Simulation summary

With transition-state theory on HSE06-D3(BJ)//r²SCAN+rVV10, we obtain for bis(tert-butylimido)bis(dimethylamido)molybdenum adsorbed on a full inhibitor layer of butylphosphonic acid (bound by BuPO3H2 + OH* → PC4H10O3* + H2O; 5.4 per nm²), less one molecule per cell, on OH-terminated amorphous Al2O3 (7.2 OH nm⁻²) (in-plane cell area 1.11 nm²) (remark: not checked against measurements; crowded by its periodic images; one patch of a glass that a learned potential made; the reference layer relaxed to a lower form; the slab has a lower form; with estimated vibrations) a Arrhenius activation energy of molecular desorption (250 °C) of 0.77 eV, a log10 of the rate constant of molecular desorption in s⁻¹ (150 °C) of 10.5 and a log10 of the rate constant of molecular desorption in s⁻¹ (250 °C) of 12.3. With RPBE//rev-vdW-DF2, we obtain for the reaction CH2CH* + O* → CH2C* + OH* on the W(110) surface an activation barrier from the separately adsorbed reactants of 1.67 eV. With PBEsol on r²SCAN geometries, we obtain for S on N's site at the coherent twin boundary on (111) in BN [F-43m] (a rotation twin, charge +1) (remark: not checked against measurements) a segregation energy (on the site nearest the fault plane, negative if bound, from the side of the polar fault on which the guest's energy is lower) of -0.104 eV. Calculations on the gas-phase reaction SiCl3(NHEt) → SiHCl3 + HN=CHMe with PBE0-D3(BJ) yield a magnitude of the transition state's imaginary frequency of 595 cm-1, a C-H distance in the transition state (breaking bond) of 1.878 Å, a Si-N distance in the transition state (breaking bond) of 1.819 Å and a Si-H distance in the transition state (forming bond) of 1.607 Å. Calculations on Al(N(CH3)2)F2 on the Al/Ir-terminated IrAl(110) surface with rev-vdW-DF2 yield a shortest bond from adsorbate Al to surface Ir of 2.47 Å, a shortest bond from adsorbate Al to surface Al of 2.84 Å, a shortest bond from adsorbate N to surface Al of 2.02 Å, a shortest bond from adsorbate F to surface Al of 1.91 Å, a Al-N bond length within the adsorbate of 1.95 Å and a C-N bond length within the adsorbate of 1.48 Å. With r²SCAN on HSE06 geometries, we obtain for Ge on Hf's site in HfZrO4 [Pc] (polar orthorhombic phase, Hf and Zr in alternate (001) planes, charge +1, spin 1/2, about C1 symmetry, nucleus: Ge with 6 O at 1.89 to 1.98 Å, part of the defect, 1.89 Å from the atom with the most spin) a quadrupole coupling eQVzz/h of ⁷³Ge of -14.6 MHz and a net spin on the atom (in its Voronoi cell) of -0.012 electrons. Calculations on 3-hexyne adsorbed on Si(100)-(2×1), with one OH and one H on each dimer, and every OH on the same side of the row (coverage 0.85 per nm², reacted: 2 of its C on 1 Si, inserted into a surface bond, and in the surface 1 Si-Si bond opened) with ωB97M-V//r²SCAN+rVV10 (remark: not checked against measurements; other products may be lower) yield a reactive adsorption energy from the gas (negative if exothermic) of -1.97 eV. Calculations on Os2Al3-type Ru2Al3(110) + 1 adsorbed N atom per cell (slab supercell with a 155 Å² surface area per side) with r²SCAN + Boltzmann transport (remark: this method missed its lab check on pure metals) yield a diffuseness 1 - p of electron scattering (share of drift momentum lost, 0 if specular) of 0.539, an added resistivity times thickness per surface of a thick film (averaged over current directions) of 27.47 μΩ cm nm, an added resistivity times thickness per surface of a thick film (current along [1-10]) of 22.01 μΩ cm nm, an added resistivity times thickness per surface of a thick film (current along [001]) of 32.88 μΩ cm nm, a diffuse-scattering cross-section per defect of 18.8 Å² and a rise in resistivity times thickness over the clean surface's, scaled to one defect per nm² of 9.56 μΩ cm nm. Calculations on layered hexagonal (held flat) GaN with La on 8.33% of the cation sites (clamped to the wurtzite phase's (0001) plane at +3% biaxial strain, one quasi-random Ga44La4N48 cell) with HSE06 on r²SCAN+rVV10 geometries (remark: not checked against measurements) yield a highest filled level relative to the wurtzite film's (aligned at the anions) of 0.29 eV and a lowest empty level relative to the wurtzite film's (aligned at the anions) of 0.21 eV. With HSE06 on r²SCAN geometries, we obtain for a Ga atom (bonded to 5 O; 3.97 Å from the defect) at an O vacancy holding two H (charge 0; as two H on metals; the missing O was bonded to 1 In and 2 Ga; nearest metals Ga at 2.1 Å, Ga at 2.4 Å, In at 2.5 Å, Ga at 2.9 Å and Ga at 3.3 Å) in amorphous oxide with a metal composition of In:Ga:Zn = 1:4:1 (remark: such values missed their lab check; a learned potential made the glass) a quadrupole coupling C_Q of ⁷¹Ga of -10.8 MHz. Calculations on the aqueous oxidation of the Si-Si bond of SiH2-SiH2 in the ring SiH2(SiH2)4 (a cluster model of amorphous silicon) by HO2⁻ (3 further explicit waters, etchant at 1 mol/L, multistep oxidation) with ωB97M-V/C-PCM//B3LYP-D4 (remark: this method missed its lab check) yield a Gibbs energy barrier at 25 °C (largest rise from the reactants or any minimum reached first) of 43.9 kJ/mol and a log10 of the Eyring rate per bond in s⁻¹ (25 °C, 1 mol/L of etchant) of 5.1. With optB88-vdW//rev-vdW-DF2, we obtain for adsorbed cyclo[CH2CH2CH2CHCH] on the Ru/Si-terminated CsCl-type RuSi(110) surface (remark: the same calculation in rev-vdW-DF2 missed its lab check on binding energies) a harmonic free energy of adsorption at 10 Pa (200 °C) of 0.32 eV, a harmonic free energy of adsorption at 10 Pa (300 °C) of 0.60 eV and a harmonic free energy of adsorption at 10 Pa (400 °C) of 0.87 eV. Calculations on tricarbonyl(trimethylenemethane)ruthenium adsorbed on a full inhibitor layer of butanoic acid (bound by nPrCOOH + NH2* → C4H7O2* + NH3; 4.3 per nm²) on amorphous Si3N4 with 4.3 NH2 and 4.3 NH per nm² (1.16 nm² cell, gas at 10 Pa) with transition-state theory on r²SCAN+rVV10 (remark: not checked against measurements; one patch of a glass that a learned potential made; the slab has a lower form; with estimated vibrations) yield a log10 of the equilibrium fractional coverage by the intact molecule, ignoring reactions (250 °C) of -9.1. Calculations on CCHCHCC on the mixed aluminum/nickel-terminated NiAl (110) surface with rev-vdW-DF2 yield a net Bader charge on the adsorbate of -2.12 e, a work function change on adsorption (one adsorbate per 0.94 nm²) of -0.49 eV and a highest harmonic wavenumber of the adsorbate of 3071 cm-1. Calculations on an O atom (neighbours Ga at 1.83 Å (which has 3 O), Ga at 1.83 Å (4 O), In at 2.19 Å (5 O); 3.41 Å from the defect) at an O vacancy holding one H (charge 0; as H on metal; the missing O was bonded to 1 In and 2 Ga; nearest metals Ga at 1.6 Å, Ga at 1.9 Å, In at 2.5 Å, Zn at 3.3 Å and In at 3.5 Å) in amorphous In-Ga-Zn oxide (In:Ga:Zn = 1:3:2) with LAK on r²SCAN geometries (remark: a learned potential made the glass; it may ionize in a larger cell; this form is never the stable one in HSE06) yield a net s spin on the atom (in its PAW sphere) of 0.005 electrons and a net p spin on the atom (in its PAW sphere) of 0.053 electrons. Calculations on La(SiH3)3 → La(SiH3)2 + SiH3 (gas phase) with PBE0-D3(BJ)//ωB97X-D3(BJ) (remark: not checked against measurements) yield a bond dissociation energy at 0 K of 2.30 eV.